[HISS] interstitial Ga near the a-SiO2/a-InGaZnO4 interface in structure model 2, on the a-SiO2 side, 2.3 Å from interface 2, bonds to O: 5 at charge +3, 1 at charge +1 (remark: one site in one model; not converged with the cell's size; an unsure charge correction; its depth differs with its charge; the same calculation in HSE06 missed its lab check): U_eff (q = +2) = -2.30 eV